First-principles data

Formula & Space group & System & Theory & ⁶⁷Zn quadrupolar coupling constant C_Q [MHz] & N↑ − N↓ in the atom's Voronoi cell [electrons] \\
\hline
B4 ZnO & - & Li_{Zn}-Cu_{Zn} pair, charge -1, spin 1/2, about Cs symmetry, nucleus: Zn with 4 O at 1.95 to 1.98 Å, 3.25 Å from the atom with the most spin & PBEsol on HSE06 geometries & -1.10 & 0.004 \\
wurtzite GaN & P63mc, hexagonal & Zn_{Ga}-Cd_{Ga} pair, charge -1, spin 1/2, about C1 symmetry, nucleus: Zn with 4 N at 2.00 to 2.02 Å, part of the defect, 2.01 Å from the atom with the most spin & r2SCAN on HSE06 geometries & 16.7 & 0.034 \\